First-principles data

Ni5Se2Si, neutral antisite nickel on the selenium sublattice in a sheet, 32-site supercell
functional: PBEsol
remark: doubtful
work function: 4.41 eV